Calculated properties

* BiAsF10 (P4/m, #83): SevenNet-0+D3(BJ) (machine-learned potential) (remark: doubtful: the cell and its end members may not have kept one structure) energy of mixing from BiF5 and AsF5 in the I4/m structure 34.18 meV/atom